Simulation summary

Hf1 Mg1 Pd1 Zr1 (110) (P4mm, tetragonal), 11.5 Å thick by PET-OMAD-S (machine-learned potential) → surface energy γ 1.52 J/m2
NbMoN (P3m1), (11-20) surface, 6.2 Å film by GGA-PBEsol → surface energy γ 2.54 J/m2
As2 B2 Ga1 Sb1 (100) (Imm2, orthorhombic), 7.1 Å thick by GGA-PBEsol → surface energy γ 0.79 J/m2
BaMgO2 (P4/nmm), (100) surface, 9.8 Å film by r²SCAN+D4 → surface energy γ 1.09 J/m2